First-principles data

Q: What does r2SCAN-L give for a neutral Pb-on-Te antisite (site 4 of 7) in Pb3CdSn3Te7 (P1) (28-atom cell)?
A: The calculated HOMO-LUMO energy gap ΔEHL is 0.000 eV.

Task: estimate the DFT (PBEsol) result for tetragonal ZnZr4Sb (P4/mcc).
Answer: E_form -0.39 eV per atom

Q: What does DFT (PBEsol) give for a (010) slab of monoclinic GaY6Te5 (C2/m) (6.4 Å film)?
A: The surface formation energy is 0.77 J m-2.

Task: estimate the HSE06 hybrid DFT result for the (10-11) surface of YSi2 (P6/mmm) (13.1 Å film).
Answer: calculated VBM–CBM gap 0.00 eV
Measurements on bulk YSi2 (phase not stated) find a band gap of 0 eV (metallic, no gap).